tetragonal Ba₃Nb₂O₇ [I4/mmm] by r²SCAN -> rms displacement along one axis at 0 K (Ba) 0.036 Å, rms displacement along one axis at 0 K (Nb) 0.031 Å, rms displacement along one axis at 0 K (O) 0.058 Å
orthorhombic Ba₂Sc₂O₅ [Ima2] by r²SCAN -> rms displacement along one axis at 0 K (Ba) 0.036 Å, rms displacement along one axis at 0 K (Sc) 0.042 Å, rms displacement along one axis at 0 K (O) 0.061 Å
trigonal BaSr₂Sb₂ [P-3m1] by r²SCAN+rVV10 -> rms displacement along one axis at 0 K (Ba) 0.045 Å, rms displacement along one axis at 0 K (Sr) 0.048 Å, rms displacement along one axis at 0 K (Sb) 0.043 Å
La2NI3 [C2/m] by r²SCAN+rVV10 -> rms displacement along one axis at 0 K (La) 0.037 Å, rms displacement along one axis at 0 K (N) 0.063 Å, rms displacement along one axis at 0 K (I) 0.043 Å
monoclinic Ag₂NiPdO₄ [P2/m] by r²SCAN+U -> rms displacement along one axis at 0 K (Ag) 0.041 Å, rms displacement along one axis at 0 K (Ni) 0.039 Å, rms displacement along one axis at 0 K (Pd) 0.029 Å, rms displacement along one axis at 0 K (O) 0.052 Å
PuBr3-type dysprosium(III) chloride by r²SCAN+rVV10 -> rms displacement along one axis at 0 K (Dy) 0.037 Å, rms displacement along one axis at 0 K (Cl) 0.054 Å
orthorhombic Ag₂CdSiS₄ [Pmn2₁] by r²SCAN -> rms displacement along one axis at 0 K (Ag) 0.056 Å, rms displacement along one axis at 0 K (Cd) 0.048 Å, rms displacement along one axis at 0 K (Si) 0.049 Å, rms displacement along one axis at 0 K (S) 0.054 Å
tetragonal TaO₂ (tantalum dioxide) [I4₁/a] by r²SCAN -> rms displacement along one axis at 0 K (Ta) 0.026 Å, rms displacement along one axis at 0 K (O) 0.054 Å